formula  space group  functional  spin splitting ΔEVB [meV]  valence-band spin-splitting coefficient α [eV Å]  conduction-band spin splitting Δc [meV]  coefficient α of the linear-in-k spin splitting in the conduction band [eV Å]
CuAlW2O8  P2/c, #13  r2SCAN+SOC  0.00  0.00  0.00  0.00